Within vdW-DF2, rhombohedral SbGaS<sub>3</sub> in R3m is found to have a mean electron effective mass of 0.42 electron masses.

rhombohedral TiZrSnS<sub>6</sub> (titanium zirconium tin sulfide) in R-3 (R-3 chemical order, 100% hetero-pairs) was studied in r2SCAN+rVV10, where its mean electron effective mass equals 0.76 electron masses.

Within PBEsol, post-aragonite CaCO3 in Pmmn (at 4 GPa) (remark: doubtful) is found to have a mean electron effective mass of 1.73 electron masses.

Within r2SCAN, SrMg2Ta2O8 in R3m is found to have a mean electron effective mass of 0.51 electron masses.

Measurements on MoS2 (P63/mmc) find an electron mass of 0.85 m_e (approximate, electron-doped surface layer, density of order 1e13 cm-2, ARPES). Within GFN1-xTB (tight binding), 3R-MoS2 in R3m (+4.5% shear strain between [11-20] and [0001]) (remark: doubtful: it relaxed to a cell whose proportions differ from the given one's by over 8%) is found to have a mean electron effective mass of 0.79 electron masses.

Within vdW-DF2, monoclinic Pb<sub>3</sub>Sn<sub>2</sub>HgS<sub>6</sub> (lead tin mercury sulfide) in C2/m is found to have a mean electron effective mass of 0.24 electron masses.

Within r2SCAN, a 2D form of NbSe<sub>2</sub>Cl<sub>2</sub> (uniaxially strained in-plane by -2%, normal to a shortest lattice vector) is found to have a mean electron effective mass of 1.21 electron masses.

Within r2SCAN, monoclinic Ca<sub>2</sub>LaNbO<sub>6</sub> (calcium lanthanum niobium oxide) in C2/m is found to have a mean electron effective mass of 0.93 electron masses.

Within HSE06, monoclinic CdCl<sub>3</sub> (cadmium chloride) in C2 is found to have a mean electron effective mass of 1.65 electron masses.

filled beta-cristobalite-type CsTaN<sub>2</sub> in Fd-3m was studied in PBEsol, where its mean electron effective mass equals 0.37 electron masses.

orthorhombic Ba<sub>3</sub>Sn<sub>2</sub>O<sub>7</sub> (barium tin oxide) in Cmmm was studied in r2SCAN, where its mean electron effective mass equals 0.32 electron masses.

rhombohedral LaFCl<sub>2</sub> in R3m (under 8 GPa) was studied in r2SCAN+D3(BJ) (remark: doubtful: two programs disagree under rev-vdW-DF2), where its mean electron effective mass equals 1.07 electron masses.

tetragonal SrPb<sub>2</sub>SnTe<sub>4</sub> (strontium lead tin telluride) in P4/mmm (under +0.75% shear between [110] and [001]) was studied in PBEsol, where its mean electron effective mass equals 0.13 electron masses.

Within HSE06, orthorhombic Ca<sub>2</sub>Hf<sub>2</sub>S<sub>3</sub>O<sub>3</sub> in Fmm2 is found to have a mean electron effective mass of 0.45 electron masses.

Within PBEsol, monoclinic K<sub>6</sub>GaBAs<sub>4</sub> in C2 is found to have a mean electron effective mass of 0.33 electron masses.

Within rVV10, triclinic C<sub>12</sub>H<sub>12</sub>N<sub>2</sub>Te<sub>2</sub> in P-1 (under 2 GPa) is found to have a mean electron effective mass of 0.79 electron masses.

monoclinic C<sub>10</sub>H<sub>9</sub>BrClNO<sub>2</sub> in P2<sub>1</sub> (under 4 GPa) was studied in r2SCAN+D3(BJ), where its mean electron effective mass equals 2.45 electron masses.

Within TASK, BaAg2SiTe3Se in Cmm2 is found to have a mean electron effective mass of 0.26 electron masses.

Within HSE06+D3, triclinic C<sub>18</sub>H<sub>16</sub>N<sub>2</sub>O<sub>4</sub> in P-1 (remark: doubtful) is found to have a mean electron effective mass of 2.96 electron masses.

Within PBEsol, α-quartz GeO2 in P3121 (-2% uniaxial strain along [0001]) is found to have a mean electron effective mass of 0.40 electron masses.

Within PBEsol, calcite-type FeBO3 in R-3c (+1% uniaxial strain along [0001]) (remark: doubtful) is found to have a mean electron effective mass of 1.72 electron masses.

Within PBEsol, trigonal Cs<sub>2</sub>PdTeO<sub>6</sub> in P-3m1 is found to have a mean electron effective mass of 4.33 electron masses.

Within r2SCAN, SrCa3Po4 in Pm-3m is found to have a mean electron effective mass of 0.36 electron masses.

Within r2SCAN, SrO2 in Pnma (+1% biaxial strain in the (010) plane) (remark: doubtful: the k-points may have missed a band edge, or a crossing of bands) is found to have a mean electron effective mass of 1.06 electron masses.

orthorhombic MgCdZn<sub>2</sub>O<sub>4</sub> (magnesium cadmium zinc oxide) in Cmmm was studied in PBEsol, where its mean electron effective mass equals 0.19 electron masses.

monoclinic C<sub>4</sub>H<sub>4</sub>Cl<sub>2</sub>HgN<sub>2</sub>O in P2<sub>1</sub>/c (under 6 GPa) was studied in LDA, where its mean electron effective mass equals 1.39 electron masses.

orthorhombic CCl<sub>4</sub> in Cmc2<sub>1</sub> was studied in optB88-vdW, where its mean electron effective mass equals 1.60 electron masses.

Within PBEsol+D3(BJ), monoclinic Ba<sub>2</sub>Si<sub>3</sub>O<sub>8</sub> in P2<sub>1</sub> (biaxially strained by +1.5% in the (001) plane) is found to have a mean electron effective mass of 0.44 electron masses.

tetragonal Na<sub>2</sub>SiMoN<sub>4</sub> in I-4 (biaxially strained by +3% in the (001) plane) was studied in r2SCAN, where its mean electron effective mass equals 1.13 electron masses.

orthorhombic PbZrO<sub>3</sub> (lead zirconium oxide) in Amm2 ([001] axis strained by +1.5%, remaining dimensions unchanged) was studied in AK13, where its mean electron effective mass equals 0.48 electron masses.

Within r2SCAN+rVV10, monoclinic Sn<sub>2</sub>SeTe in Cm (uniaxial strain ε = +1% along [100]) is found to have a mean electron effective mass of 0.19 electron masses.

W2VReS8 in Imm2 was studied in r2SCAN, where its mean electron effective mass equals 0.76 electron masses.